First-principles data

orthorhombic Ta₃N₅, point defect Cuᵢ; DD-RSH-CAM; nearest-neighbour Cu–N distance, charge state +2 1.93 Å; nearest-neighbour Cu–N distance, charge state +1 1.98 Å